compound & system & functional & remark & ΔE‡ (relative to the separated gas molecule and glass) [eV] \\
\hline
amorphous MgSiO3 & reaction Si-O + NH3 → Si-NH2 + H-O of one molecule with one Si-O bond, at one 1.62 Å bond picked as typical, with the attacked Si bonded to 4 O, and the leaving O to 1 Si and 3 Mg at angles of 80°, 128° and 139° to the bond & PBE0-D3(BJ) on r2SCAN+rVV10 geometries & barely checked against measurements; a learned potential made the glass; other bonds change too; probably about 0.2 eV too low, to judge by coupled cluster on molecules; the search is unsure in glasses with a metal; the highest of 3 saddles; counted from a lower form of the glass & 2.49 \\